DFT results

With r²SCAN+D3(BJ), we obtain for neutral V_S in Ga4Te2SeS (space group P3m1, trigonal) (32-atom supercell, elemental reference states) (remark: doubtful: it includes the strain energy of another functional's geometry) a formation energy E_f of 3.47 eV.

Calculations on the (110) facet of CoNiSi (space group F-43m, cubic) (slab thickness = 7.6 Å) with DFT (PBE) yield a computed energy gap of 0.00 eV.

Calculations on TaNbO5 (space group P2/m, monoclinic) with revPBE yield a formation enthalpy of -2.59 eV per atom.

Calculations on the (11-20) facet of LiPt (space group P-6m2, hexagonal) (slab thickness = 6.9 Å) with DFT (PBE) yield a nearest-neighbor distance averaged over all atoms of 2.612 Å, a slab thickness between the outermost nuclei of 6.116 Å and a shortest interatomic contact of 2.519 Å.